Calculated properties

Crystal; Case; Method; Remark; Result
dried amorphous SiO2, with strained, exposed Si and 1.4 free OH per nm²; "surface Si atom (bonded to 4 O, and to F of the adsorbate; 1.5 Å below the adsorbate-free surface's top heavy atom) beside intact adsorbed XeF2, coverage 0.69 per nm²"; r2SCAN on r2SCAN+rVV10 geometries; "one small patch, and a learned potential made the glass; the surface is metastable, as it has a lower form; at best metastable, as a reacted form is lower"; "Bader charge of Si (ground state) 3.23 e; Bader charge of Si (with the core hole, counting its charge) 3.37 e"
the gas-phase reaction Bi(vinyl)3 → BiH(vinyl)2 + C2H2; -; transition-state theory on CCSD(T)//PBE0-D3(BJ); "not checked against measurements; a lower saddle may have been missed"; "log10 of the high-pressure rate constant in s⁻¹ (200 °C) -15.2; log10 of the high-pressure rate constant in s⁻¹ (300 °C) -10.0; log10 of the high-pressure rate constant in s⁻¹ (400 °C) -6.3"